First-principles data

gaseous MoCl4(NH2), name: amidotetrachloromolybdenum
functional: binary-encounter-Bethe (BEB) theory on Hartree-Fock orbitals with an ωB97M-V threshold
remark: not checked against measurements; its ionization threshold is unsure; Hartree-Fock's electronic state may differ from DFT's
electron-impact ionisation rate coefficient for Maxwellian electrons at kT = 2 eV: 3.5e-16 m³/s
electron-impact ionisation rate coefficient for Maxwellian electrons at kT = 3 eV: 3.2e-15 m³/s
electron-impact ionisation rate coefficient for Maxwellian electrons at kT = 5 eV: 2.3e-14 m³/s
electron-impact ionisation rate coefficient for Maxwellian electrons at kT = 10 eV: 1.2e-13 m³/s

gaseous SiF(OSiH3), name: fluoro(siloxo)silicon
functional: binary-encounter-Bethe (BEB) theory on Hartree-Fock orbitals with an ωB97M-V threshold
remark: not checked against measurements
electron-impact ionisation rate coefficient for Maxwellian electrons at kT = 2 eV: 1.6e-16 m³/s
electron-impact ionisation rate coefficient for Maxwellian electrons at kT = 3 eV: 1.4e-15 m³/s
electron-impact ionisation rate coefficient for Maxwellian electrons at kT = 5 eV: 9.9e-15 m³/s
electron-impact ionisation rate coefficient for Maxwellian electrons at kT = 10 eV: 5.5e-14 m³/s